Computed values

the gas-phase dissociative ionization e⁻ + B(SiH3)Cl2 → BCl2 + SiH3⁺ + 2 e⁻
functional: r²SCAN-D4//ωB97X-D3(BJ)
remark: not checked against measurements
thermochemical onset at 0 K: 11.69 eV